Computed values

LAK on r²SCAN geometries run on amorphous InGaZnO4 (a-InGaZnO4), O atom (bonded to 2 In and 1 Ga; 3.79 Å from the defect) at an O vacancy (charge +2; the missing O was bonded to 2 In and 1 Zn; nearest metals In at 1.9 Å, In at 2.3 Å, Zn at 2.4 Å, Ga at 3.4 Å and Ga at 3.5 Å) (remark: such values missed their lab check; a learned potential made the glass; includes a lasting rearrangement of the glass) finished: quadrupole coupling C_Q of ¹⁷O = 5.83 MHz